DFT (r2SCAN) gives V8Rh (space group #139) a colour CIELAB (L*) of 81, a colour CIELAB (a*) of 3, a colour CIELAB (b*) of 4 and a colour CIELAB (C*) of 5.
DFT (r2SCAN) predicts that La2RhGe3 (space group P6/mmm) has a colour CIELAB (L*) of 76, a colour CIELAB (a*) of -2, a colour CIELAB (b*) of 7 and a colour CIELAB (C*) of 8.
DFT (r2SCAN) gives NiIrCu2 (space group #99) a colour CIELAB (L*) of 87, a colour CIELAB (a*) of 0.00, a colour CIELAB (b*) of 5 and a colour CIELAB (C*) of 5.
DFT (r2SCAN) gives LaFe6Si6 (space group #191) a colour CIELAB (L*) of 76, a colour CIELAB (a*) of -3, a colour CIELAB (b*) of 4 and a colour CIELAB (C*) of 5.
r²SCAN+U predicts that SrLaMnO4 (space group #107) has a colour CIELAB (L*) of 41, a colour CIELAB (a*) of 26, a colour CIELAB (b*) of 4 and a colour CIELAB (C*) of 27.
DFT (r2SCAN) gives Rh2CuAl (space group #225) a colour CIELAB (L*) of 79, a colour CIELAB (a*) of 0.00, a colour CIELAB (b*) of 2 and a colour CIELAB (C*) of 2.
DFT (r2SCAN) gives La2FeAuC (space group #123) a colour CIELAB (L*) of 76, a colour CIELAB (a*) of 0.00, a colour CIELAB (b*) of 2 and a colour CIELAB (C*) of 2.
DFT (r2SCAN) gives LaNi2Au3 (space group #191) a colour CIELAB (L*) of 81, a colour CIELAB (a*) of 5, a colour CIELAB (b*) of 1 and a colour CIELAB (C*) of 5.